First-principles data

VASP (PBE, half hole) run on F-Si-CH2-Si-CH3 dimer configuration subjected to a strain of +1% finished: Si 2p core-level shift of the left atom = 1.24 eV, Si 2p CLS (right atom) = 0.55 eV